orthorhombic Cu$_{2}$MgGeSe$_{4}$ (Pmn2$_{1}$, no. 31) | HSE06 | calculated direct gap E$_{g}$^dir 1.37 eV